With DFT (r2SCAN), we obtain for Ba1 In1 Mg2 Pt1 (I4mm, #107) a main component V_zz of the EFG tensor at Pt of -16.6 ×10²¹ V/m² and an EFG asymmetry parameter η at the Pt site of 0.00. With r²SCAN+rVV10 with HSE06 band edges, we obtain for a β-PbF2(110)/cubic KZnF3(110) stack (remark: this method missed its lab check) an E_c(PbF2) - E_c(KZnF3) of -0.55 eV.